First-principles data

At the r2SCAN+rVV10 level, ZrTiWTe6 (P-31m) shows an average volume per atom of 27.9 Å³ per atom.

According to r2SCAN+D3(BJ), Ti2SnPtS8 (P2/m) ((001) biaxial strain, ε = -1%) has an elastic strain energy of 2.224 meV/atom and an average in-plane stress (tensile positive) of -1.678 GPa.

At the evGW0@r2SCAN level, C3H5N9 (P-1) (+3% biaxial strain in the (001) plane) shows a computed minimum direct energy gap of 7.080 eV.

At the PBEsol level, CeAuOS (Cmme) (+3.6% shear, axes [010] and [001]) shows a net magnetization of 0.21 μB per atom.

At the PET-OMat-S (machine-learned potential) level, Mn2B3 (P63/mmc) shows a ΔH_f of -0.29 eV atom⁻¹.

At the PBEsol level, K3SbO4 (P-43n) (-4.5% biaxial strain in the (001) plane) (remark: doubtful) shows a directionally averaged hole effective mass (harmonic mean) of 4.282 m0.

At the HSE06 level, PtAu (R-3m) shows a mean density of states in a window of roughly ±0.2 eV centred on E_F of 0.334 states/eV per atom and an avg. Fermi velocity v_F of 10.76 10⁵ m/s.

According to PBEsol, Ru3CuZn4 (Cmcm) has a mean density of states in a window of roughly ±0.4 eV centred on E_F of 0.980 states/eV per atom.

At the HSE06 level, sudburyite (palladium antimonide) shows a mean density of states in a window of roughly ±0.2 eV centred on E_F of 0.340 states/eV per atom and an avg. Fermi velocity v_F of 10.57 10⁵ m/s.

According to HSE06, CaLaCo4As4 (P4/mmm) has a lowest zone-centre optic mode frequency (negative when imaginary) of 75.06 1/cm.

At the r²SCAN level, In2Al2NAs3 (Amm2) shows an average volume per atom of 21.8 Å³ per atom.

At the HISS level, UGeSe (I4/mmm) shows a computed band-gap energy of 0.00 eV.